- low-density amorphous InGaZnO4 (5.53 g/cm³), O atom (neighbours Zn at 1.98 Å (which has 4 O), In at 2.06 Å (5 O), In at 2.07 Å (5 O), In at 2.48 Å (6 O); 2.63 Å from the defect) at an O vacancy holding one H (charge +1; as H on metal; the missing O was bonded to 3 In and 1 Ga; nearest metals Ga at 1.9 Å, In at 2.2 Å, In at 2.4 Å, In at 2.6 Å and Zn at 3.3 Å): DFT-r2SCAN (remark: not checked against measurements; a learned potential made the glass; includes a lasting rearrangement of the glass; without the cell's charged background, about 0.2 eV higher per unit of positive charge; with the core hole its sign may differ) initial-state O 1s core-level binding energy shift relative to the O average in the defect-free film 0.15 eV, initial-state O 1s core-level binding energy shift relative to the same atom in the defect-free structure 0.18 eV
- GaN:Y (8.33 cat%), layered hexagonal structure with the layers fixed flat, ε_xx = ε_yy = -3% referred to the wurtzite phase's (0001) plane, one SQS realization, Ga44Y4N48: r2SCAN+rVV10 V/N_cation 24.83 Å³, c-to-a ratio 1.862, mean of the two in-plane normal stresses (positive in tension) -16.8 GPa
- the gas-phase dissociative ionization e⁻ + GeHF → GeH + F⁺ + 2 e⁻: r2SCAN-D4//ωB97X-D3(BJ) (remark: not checked against measurements) thermochemical onset at 0 K 22.80 eV
- the gas-phase oxidative addition Co(CH2CHCH2)(CO)2 + HCl → CoH(CH2CHCH2)Cl(CO)2: CCSD(T)//ωB97X-D3(BJ) (remark: the same calculation in ωB97M-V missed its lab check on activation energies; a large T1 diagnostic; its basis overbinds saddles with such heavy atoms, so the barrier is probably too low) ΔH‡(298 K) relative to separated reactants on the singlet surface 17.6 kJ/mol
- 3R-MoS2 in #160, P in an interstitial position (P_{i}): DFT-HSE06 (remark: a lower state may be missing; this method missed its lab check) (0/-) charge transition level above the VBM 0.10 eV, (0/-) charge transition level below the CBM 1.24 eV
- gas-phase dissociation ZnCpMe⁺ (rearranged) → ZnCp⁺ + CH3: ωB97M-V//ωB97X-D3(BJ) (remark: not checked against measurements) D(0 K) 2.40 eV
- gaseous HfCl(OMe), name: chloro(methoxo)hafnium: r2SCAN-D4//ωB97X-D3(BJ) (remark: not checked against measurements; the spin-orbit correction may lower a closed shell slightly too much) vertical ionization potential 7.33 eV, first adiabatic ionization energy 6.60 eV, electron affinity at the fixed neutral geometry 0.69 eV, EA (adiabatic) 0.78 eV
- bare Mo(110) surface, reaction Si(OH)(OtBu)3 → C12H27O4Si* + H* (by O-H scission; Si(OH)(OtBu)3 = tris(tert-butoxy)(hydroxy)silane), in-plane cell area 1.12 nm²: r2SCAN+rVV10 (remark: crowded by its periodic images) O–H separation at the saddle point for the bond that breaks 1.16 Å, TS imaginary frequency (lower bound) 1053 cm⁻¹
- H adatom on Ru(0001) precovered with 2.0 CH2CHCHCH2 per nm², slab cell with a surface area of 1.02 nm²: rev-vdW-DF2 (remark: this method missed its lab check on clean surfaces) ΔE_form, H2(g) reference -0.56 eV, change in adsorption energy relative to the clean surface (positive = weaker binding) 0.06 eV
- tetragonal (P42/nmc) Hf0.5Zr0.5O2:La with La at a cation-site fraction of 12.5% and compensating V_O at an O-site fraction of 3.12%, coherent with the (001) plane of the polar phase at +2% biaxial strain, in its own most stable orientation, one SQS supercell (Hf14Zr14La4O62): r2SCAN+rVV10 (remark: the tetragonal cell is distorted, and is tetragonal only on average) effective coordination number of oxygen 3.2, average first-shell bond length of O 2.165 Å
- excess Ga atom in non-crystalline Ta2N, relaxed from the largest voids, site-averaged: DFT-r2SCAN (remark: a learned potential made the glass) q_Bader(Ga) at the energy minimum -0.64 e, V_Bader(Ga) at the energy minimum 16.3 Å³, atomic magnetic moment of Ga at a local energy minimum 0.0 μB, d_NN of Ga at its relaxed site 2.42 Å
- amorphous Ga-Zn mixed oxide with a molar Ga-to-Zn ratio of 2:1, O atom (bonded to 3 Zn; to 1 Ga and 3 Zn without the defect; 2.31 Å from the defect) at an O vacancy holding one H (charge +1; as H on metal; the missing O was bonded to 2 Ga and 2 Zn; nearest metals Ga at 1.8 Å, Zn at 2.1 Å, Ga at 2.4 Å, Zn at 2.6 Å and Ga at 3.4 Å): HSE06 on r2SCAN geometries (remark: such values missed their lab check; a learned potential made the glass) C_Q(¹⁷O) 5.24 MHz
- the reaction MoO(OH)Cl2* → Mo(OH)Cl2* + O* on Mo/N-terminated β-Mo2N(001): harmonic transition-state theory on optB88-vdW//rev-vdW-DF2 (remark: the same calculation in rev-vdW-DF2 missed its lab check on barriers; the program warned about an electronic state) log₁₀ of the forward rate constant k_f (s⁻¹) at 200 °C -3.2, log₁₀ of the forward rate constant k_f (s⁻¹) at 300 °C -0.2, log₁₀ of the forward rate constant k_f (s⁻¹) at 400 °C 1.8, log10 k_b (s⁻¹ per site, unit coverages) at 300 °C 7.7
- Si-Si bond-breaking attack of HF2⁻(aq) on the Si(OH)3-SiH3 cluster model of silicon, no further explicit waters, etchant at 1 mol/L, associative path: LC-ωPBE-D3(BJ)/SMD//B3LYP-D4 (remark: this method missed its lab check; with so few waters the separated reactants lie too high, so the etchant seems too reactive) Gibbs free energy of the reactant complex relative to the separated reactants at 25 °C -0.8 kJ/mol, free energy of the Si–F bond-forming transition state TS1 relative to the isolated reactants at 25 °C 34.3 kJ/mol, ΔG_IM relative to the sum of the isolated reactants (adduct intermediate, T = 25 °C) 19.4 kJ/mol, ΔG(TS2) vs. separated reactants (Si–Si cleavage, 2 H transfers, 25 °C) 62.5 kJ/mol, free energy of the product complex with respect to the isolated reactants at 25 °C -88.6 kJ/mol
- amorphous form of In2O3, In atom (bonded to 5 O; 3.40 Å from the defect) at an O vacancy (charge 0; the missing O was bonded to 3 In; nearest metals In at 1.8 Å, In at 1.8 Å, In at 2.5 Å, In at 3.4 Å and In at 3.7 Å): LAK on r2SCAN geometries (remark: such values missed their lab check, which had only other elements; a learned potential made the glass) ¹¹⁵In nuclear quadrupole coupling constant (C_Q) -258 MHz
- Ti2N in P42/mnm, dissolved Li, rich limits set by the pure elements or spontaneous vacancies, ignoring other compounds: optB86b-vdW on r2SCAN geometries (remark: not checked against measurements; this route is in doubt) Q_int (equilibrium, Ti-rich, from the most stable site) 1.38 eV, Q_int (equilibrium, N-rich, from the most stable site) 3.55 eV
- isolated neutral Ru–La atom pair, projectile: La, target: Ru at rest, energy: lab frame, scattering: classical, potential: repulsive part, state: lowest found: scalar-relativistic r2SCAN (remark: not checked against measurements) nuclear stopping cross section at 237 eV 570 eV Å², nuclear stopping cross section at 712 eV 1180 eV Å², nuclear stopping cross section at 2374 eV 2280 eV Å², nuclear stopping cross section at 7123 eV 3730 eV Å²
- gas-phase dissociative ionization e⁻ + TiCpF3 → TiCpF2⁺ + F + 2 e⁻: ωB97M-V//ωB97X-D3(BJ) (remark: not checked against measurements) thermochemical onset at 0 K 13.00 eV
- V/1H-MoSe2 monolayer with one upper-face Se monovacancy (one V atom, no substrate): RPBE on r2SCAN+rVV10 geometries (remark: the same calculation in r2SCAN+rVV10 missed its lab check) adsorption energy at the most stable site, relative to the isolated atom (positive = bound) 3.61 eV, saddle-point energy for passing through, measured from the free-atom limit -1.12 eV, most favourable site energy, adatom on the perfect sheet taken as zero -2.06 eV, energy relative to an adatom on the pristine sheet at the transition state for passing through 0.44 eV
- ScCd7 in #63, r²SCAN geometry, a < c < b setting: LAK + Boltzmann transport with a constant mean free path (remark: not checked against measurements) transverse Lorentz-force magnetoresistance Δρ/ρ (mean over three axes, B × MFP = 100 T nm) 4.2 %, transverse Lorentz-force magnetoresistance Δρ/ρ (mean over three axes, B × MFP = 1000 T nm) 82 %, longitudinal orbital MR (three-axis average, field × mean free path = 100 T nm) 2.2 %, longitudinal orbital MR (three-axis average, field × mean free path = 1000 T nm) 33 %
- substitutional B on the Ni site 3.8 Å below the Ni-terminated δ-Ni2Si(100) surface, axis convention b < a < c, B relaxes away from the substitutional site: BEEF-vdW on rescaled rev-vdW-DF2 geometries (remark: the same calculation in rev-vdW-DF2 missed its lab check on pure metals; the clean slab may be magnetic) substitutional formation energy E_f (μ_B from gaseous BH3 minus 3/2 H2, μ_Ni from ferromagnetic solid Ni) 0.56 eV
- cubic Laves phase Au2Bi, r2SCAN lattice parameters and atomic positions: r2SCAN+SOC average carrier speed at the Fermi level 7.69 ×10⁵ m/s
- 4H-SiC, defect pair of Si-site As and a C vacancy (As_{Si}–V_{C}), on a hexagonal Si lattice site and a quasi-cubic C lattice site, total spin moment 0 μB in the +3 charge state and 1 μB in the +2 charge state: HISS (remark: the pair isn't bound at some charges; such values missed their lab check) relaxation energy in charge state +3, from the equilibrium geometry of charge state +2 0.59 eV, HR factor, q = +3, starting at the q = +2 geometry 15, effective mode energy in charge state +3, one-dimensional +3/+2 configuration coordinate 35 meV, relaxation energy in charge state +2, from the equilibrium geometry of charge state +3 0.56 eV, HR factor, q = +2, starting at the q = +3 geometry 14, effective mode energy in charge state +2, one-dimensional +3/+2 configuration coordinate 34 meV
- WAl12 in #204, r2SCAN lattice parameters and atomic positions: r2SCAN+SOC resistivity–mean free path product, constant-λ approximation 23.2 ×10⁻¹⁶ Ω m²
- otherwise H-terminated Si(001)-(2×1), reaction SbH3(g) → SbH2* + H* (dissociative adsorption; SbH2 goes to the Ge atom and H to the Si atom) at the two atoms of one dimer (bare Si and bare Ge), in-plane supercell area 2.36 nm²: rev-vdW-DF2//r2SCAN+rVV10 (remark: not checked against measurements) ΔE_ads before reaction (negative if bound) -0.72 eV, E_rxn (product vs. separated reactants) -2.26 eV
- adsorbed BH3 on a bare α-Al2O3 (0001) surface, intact molecule, surface coverage 0.73 nm^-2: r2SCAN+rVV10 (remark: not checked against measurements; counts from the monomer, though the vapour can be largely dimers) binding energy to the surface (negative if bound) -1.96 eV
- gas-phase reaction [B(OiPr)3]2 → 2 B(OiPr)3: r2SCAN-D4//PBE0-D3(BJ) (remark: not checked against measurements; the dimer is a loose pair) enthalpy of dissociation at 298 K 27.5 kJ/mol
- surface reaction HCO* → CO* + H* on the Si-terminated MnP-type RhSi(011) surface (axes b < a < c): RPBE//rev-vdW-DF2 (remark: not checked against measurements) ΔE_rxn (species adsorbed separately) -0.33 eV
- a-SiO2 (4.1 OH/nm²), reaction O-[C3H9Si]* + Hf(NO3)4 → O-Hf(NO3)3* + [C3H9Si]NO3 at a full inhibitor layer of (dimethylamino)trimethylsilane (bound by SiMe3(NMe2) + H* → SiC3H9* + C2H7N; 2.8 per nm²), less one molecule per cell,, 1.45 nm² slab cell, gas phase at 10 Pa: transition-state theory on ωB97M-V//r2SCAN+rVV10 (remark: not checked against measurements; one patch of a glass that a learned potential made; the slab has a lower form; with estimated vibrations) log10(r_net / s⁻¹) per site at 150 °C, competing reactions neglected -13.4, log10(r_net / s⁻¹) per site at 250 °C, competing reactions neglected -11.5, log10(r_net / s⁻¹) per site at 350 °C, competing reactions neglected -10.1
- the aqueous reaction HF + H10N6OSi4 (SMILES O[Si]12N[SiH]3N[SiH](N[SiH](N3)N1)N2) → H11FN6OSi4 (SMILES N[SiH]1N[SiH]2N[SiH](N1)N[Si](O)(F)N2), undissociated molecules at 1 mol/L in pure water, no explicit solvent: PBE0-D3(BJ)/SMD//B3LYP-D4 (remark: checked against only a few measurements; the continuum hydrates HF too weakly) free energy of reaction ΔG_r (T = 25 °C) -125.0 kJ/mol
- gaseous POF, name: fluorooxophosphorus: B2GP-PLYP-D3(BJ)//ωB97X-D3(BJ) (remark: not checked against measurements) vertical ionization potential 12.29 eV, first adiabatic ionization energy 11.96 eV, electron affinity at the fixed neutral geometry 0.45 eV, EA (adiabatic) 0.73 eV, anion vertical electron detachment energy (VEDE) 0.95 eV
- tetragonal (P42/nmc) ZrO2:Al with Al at a cation-site fraction of 6.25% and compensating V_O at an O-site fraction of 1.56%, coherent with the (111) plane of the polar phase at +1% biaxial strain, in its own most stable orientation, one SQS supercell (Zr30Al2O63): HSE06 on r2SCAN+rVV10 geometries (remark: not checked against measurements) energy of the highest filled state with respect to the polar Pca2_1 film's, with the anions as the alignment reference -0.14 eV, E_CBM − E_CBM(polar Pca21 film), aligned at the anions 0.24 eV